First-principles data

- a free-standing (100) film of 6 cation layers cut from monoclinic (P21/c) HfO2, 1×2 cell, bare: r2SCAN+rVV10 (remark: not checked against measurements) mean bond length of surface oxygen with 2 cation neighbours 1.97 Å, average q_Bader of surface O bound to 2 cations -1.22 e, mean bond length of surface oxygen with 4 cation neighbours 2.23 Å, average q_Bader of surface O bound to 4 cations -1.38 e